1. gas-phase ion-pair formation e⁻ + As(NMe2)3 → As(NMe2)2⁻ + NMe2⁺ (rearranged) + e⁻: PBE0-D3(BJ)//ωB97X-D3(BJ) (remark: not checked against measurements) thermochemical onset at 0 K 7.42 eV
2. gas-phase ion-pair formation e⁻ + Zr(SiH3)(NMe2)3 → Zr(NMe2)3⁺ + SiH3⁻ + e⁻: B2GP-PLYP-D3(BJ)//ωB97X-D3(BJ) (remark: not checked against measurements) thermochemical onset at 0 K 6.77 eV
3. the gas-phase dissociative ionization e⁻ + Fe(chd)(CO)3 → Fe(CO)3 + chd⁺ + 2 e⁻, chd: 1,3-cyclohexadiene: r²SCAN-D4//ωB97X-D3(BJ) (remark: not checked against measurements; the double hybrid and the other functionals disagree) thermochemical onset at 0 K 10.46 eV
4. gas-phase dissociative electron attachment e⁻ + ScEt2(OH) → ScEt(OH) + C2H5⁻: CCSD(T)//ωB97X-D3(BJ) (remark: not checked against measurements) thermochemical onset at 0 K 3.16 eV
5. gas-phase dissociative electron attachment e⁻ + SeCl(OtBu) → Se(OtBu)⁻ + Cl: B2GP-PLYP-D3(BJ)//ωB97X-D3(BJ) (remark: not checked against measurements) thermochemical onset at 0 K 0.83 eV
6. the gas-phase ion-pair formation e⁻ + Zr(NHtBu)(OMe)3 → Zr(OMe)3⁻ + NHtBu⁺ (rearranged) + e⁻: B2GP-PLYP-D3(BJ)//ωB97X-D3(BJ) (remark: not checked against measurements) thermochemical onset at 0 K 8.69 eV
7. gas-phase ion-pair formation e⁻ + S(NMe2)2 → S(NMe2)⁻ + NMe2⁺ (rearranged) + e⁻: CCSD(T)//ωB97X-D3(BJ) (remark: not checked against measurements) thermochemical onset at 0 K 6.61 eV
8. gas-phase dissociative ionization e⁻ + InCl2(NEtMe) → InCl(NEtMe)⁺ (rearranged) + Cl + 2 e⁻: CCSD(T)//ωB97X-D3(BJ) (remark: not checked against measurements) thermochemical onset at 0 K 10.70 eV
9. gas-phase dissociative electron attachment e⁻ + AlCl2(dmp) → AlCl2⁻ + dmp, dmp: 3-dimethylaminopropyl: CCSD(T)//ωB97X-D3(BJ) (remark: not checked against measurements) thermochemical onset at 0 K 2.50 eV
10. gas-phase dissociative ionization e⁻ + RhCp(NH3) → RhCp + NH3⁺ + 2 e⁻: CCSD(T)//ωB97X-D3(BJ) (remark: not checked against measurements) thermochemical onset at 0 K 11.30 eV
11. gas-phase dissociative electron attachment e⁻ + PhPO3H2 → C6H6O3P⁻ (SMILES [O]P(=O)(O)c1ccccc1) + H, parent molecule: phenylphosphonic acid: CCSD(T)//ωB97X-D3(BJ) (remark: not checked against measurements) thermochemical onset at 0 K 0.56 eV
12. the gas-phase dissociative ionization e⁻ + SbCl3(thf) → SbCl3 + THF⁺ + 2 e⁻, thf: tetrahydrofuran: PBE0-D3(BJ)//ωB97X-D3(BJ) (remark: not checked against measurements) thermochemical onset at 0 K 9.50 eV